With DFT (r2SCAN), we obtain for an In atom (bonded to 6 O; 3.88 Å from the defect) at an O vacancy (charge +2; the missing O was bonded to 1 In, 1 Ga and 1 Zn; nearest metals In at 2.6 Å, Zn at 2.7 Å, Zn at 2.8 Å, Ga at 2.9 Å and In at 3.1 Å) in melt-quenched amorphous InGaZnO4 (quench rate 270 K/ps) (remark: not checked against measurements; a learned potential made the glass; includes a lasting rearrangement of the glass; without the cell's charged background, about 0.2 eV higher per unit of positive charge; with the core hole its sign may differ) an initial-state In 1s binding-energy shift (relative to its element's mean in the defect-free film) of 0.02 eV and an initial-state In 1s binding-energy shift (relative to the same atom without the defect) of 0.31 eV.
Calculations on an In atom (bonded to 5 O; 3.35 Å from the defect) at an O vacancy holding two H (charge 0; as two H on metals; the missing O was bonded to 4 In; nearest metals In at 2.0 Å, In at 2.1 Å, In at 2.9 Å, In at 3.2 Å and In at 3.6 Å) in amorphous In2O3 with DFT (r2SCAN) (remark: not checked against measurements; a learned potential made the glass; the structure isn't a minimum in HSE06; with the core hole its sign may differ) yield an initial-state In 1s binding-energy shift (relative to its element's mean in the defect-free film) of 0.30 eV and an initial-state In 1s binding-energy shift (relative to the same atom without the defect) of -0.11 eV.
With DFT (r2SCAN), we obtain for an In atom (bonded to 6 O; 3.79 Å from the defect) at interstitial H (charge -1; as H on metal; nearest metals In at 1.9 Å, In at 2.0 Å, Zn at 2.8 Å, In at 2.9 Å and Ga at 3.2 Å) in amorphous In-Ga-Zn oxide (In:Ga:Zn = 1:4:1) (remark: not checked against measurements; a learned potential made the glass; usually not the lowest form at this charge; without the cell's charged background, about 0.2 eV higher per unit of positive charge; with the core hole its sign may differ) an initial-state In 1s binding-energy shift (relative to its element's mean in the defect-free film) of -0.39 eV and an initial-state In 1s binding-energy shift (relative to the same atom without the defect) of -0.10 eV.
With DFT (r2SCAN), we obtain for an In atom (bonded to 6 O; 2.99 Å from the defect) at interstitial H (charge -1; as a hydroxyl; nearest metals Ga at 2.3 Å, In at 2.6 Å, Ga at 2.7 Å, In at 3.0 Å and Ga at 3.5 Å) in amorphous In-Ga oxide (In:Ga = 2:1) (remark: not checked against measurements; a learned potential made the glass; it may ionize in a larger cell; metals trap two of the electrons, and in HSE06 such forms are almost never as stable as charge +1; includes a lasting rearrangement of the glass; without the cell's charged background, about 0.2 eV higher per unit of positive charge; with the core hole its sign may differ) an initial-state In 1s binding-energy shift (relative to its element's mean in the defect-free film) of 0.62 eV and an initial-state In 1s binding-energy shift (relative to the same atom without the defect) of 0.06 eV.